Simulation summary

PBEsol + non-self-consistent spin-orbit coupling on rescaled r2SCAN geometries gives a free-standing 1.18 nm thick (001) film of niobium arsenide (NbAs) (space group I4₁md, #109) (8 atomic layers, unlike faces with the top one Nb-terminated, with 8.3 Cl atoms/nm² adsorbed in an ordered layer on the top face, 300 K, current along the less conductive in-plane <100> axis) (remark: not checked against measurements) a conductance per unit width in the ballistic limit of 3.92 G₀/nm, a ballistic Landauer conductance per cross-sectional area G/A of 0.260 ×10¹⁵ S/m², a ratio of ballistic conductance per cross-sectional area to that of the bulk of 5.59 and a σ/σ_bulk in the constant relaxation time approximation with τ = τ_bulk of 3.75. transition-state theory on r2SCAN+rVV10 predicts that the reaction SiMe2(NMe2)2 → C6H17N2Si* + H* (by C-H scission, on the surface's metal atoms; SiMe2(NMe2)2 = bis(dimethylamino)dimethylsilane) on bare TiN(100) slab (1.16 nm² cell, gas at 10 Pa) (remark: this method missed its lab check on sticking probabilities; assumes that the H is carried off; with estimated vibrations) has a log10 of the net rate per site in s⁻¹ at 150 °C, ignoring competing reactions of -7.2, a log10 of the net rate per site in s⁻¹ at 250 °C, ignoring competing reactions of -6.8, a log10 of the net rate per site in s⁻¹ at 350 °C, ignoring competing reactions of -6.5 and a log10 of the net rate per site in s⁻¹ at 450 °C, ignoring competing reactions of -6.3. CCSD(T)//ωB97X-D3(BJ) predicts that the EI fragmentation MoCl₂(CO) + e⁻ → [CO]⁺ + MoCl₂ + 2e⁻ (gas phase) (remark: not checked against measurements; a ground state's spin is unsure) has a 0 K thermochemical threshold energy of 14.97 eV. RPBE//rev-vdW-DF2 predicts that the (111) surface of iridium monosilicide (IrSi) (space group Pnma, #62) (outer planes as cut: Ir/Ir/Si/Ir at depths of 0.0/0.2/1.1/1.3 Å, axes: 5.6 × 3.3 × 6.3 Å) (remark: not checked against measurements) has an E_surf (at mid-range chemical potentials) of 1.9 J/m².